| crystal | symmetry | experimental value | method | remark | calculated energy gap [eV] |
|---|---|---|---|---|---|
| Ag2TiNbSe4 | Cm | - | r2SCAN+rVV10 | - | 0.00 |
| Cs3K(TeO3)2 | P321 | - | r2SCAN+rVV10 | - | 3.83 |
| Pt5Cd3 | P4/mmm | - | r2SCAN meta-GGA | - | 0.00 |
| BaBi2O6 | P-31m | optical gap = 1.93 eV (diffuse reflectance) | HSE06 hybrid DFT | - | 2.84 |
| NaCaP | F-43m | - | GW (G0W0@r2SCAN) | - | 3.10 |
| Zr | C2221 | Zr (phase not stated): band gap = 0 eV (a metal, no gap) | r2SCAN meta-GGA | - | 0.00 |
| zinc-blende LiBr | - | LiBr (NaCl structure, Fm-3m): band gap = 7.95 eV | HSE06 hybrid DFT | - | 6.23 |
| ZnWN2 | P63mc | - | HSE06 hybrid DFT | - | 0.62 |
| Ag4SiO4 | P42/n | - | r2SCAN meta-GGA | - | 0.98 |
| Ba8Zr3Sb4O24 | Pm-3m | - | HSE06 hybrid DFT | - | 4.69 |
| Y2BiGaO7 | P-1 | - | HSE06 hybrid DFT | - | 3.34 |
| Ca5Ag12ZnTe12 | P-31m | - | HSEsol | - | 0.71 |
| RhGeRuTe3 | P21 | - | r2SCAN+rVV10 | - | 0.00 |
| Co3IrPd4 | P-3m1 | - | r2SCAN meta-GGA | - | 0.00 |
| layered LiCrO2 | R-3m | - | r2SCAN meta-GGA | - | 2.96 |
| BiSbClF7 | P-1 | - | HSE06 hybrid DFT | - | 5.26 |
| NaIrCdH6 | F-43m | - | r2SCAN meta-GGA | - | 3.96 |
| W3Si4As2 | I4/mmm | - | HSE06 hybrid DFT | - | 0.00 |
| Ho2MgGeO6 | Pmc21 | - | HSE06 hybrid DFT | 4f levels left out | 4.35 |
| GdAg8CuHg14B8Se32 | P-4 | - | HSE06 hybrid DFT | - | 0.69 |
| KGeTaO5 | P21/c | - | HSE06 hybrid DFT | - | 5.58 |
| Nb3VO10 | P-4 | - | r2SCAN meta-GGA | - | 2.54 |
| RuMo8S15 | Cm | - | r2SCAN+rVV10 | - | 0.46 |
| Hf(CN2)2 | Pbcn | - | HSE06 hybrid DFT | - | 3.85 |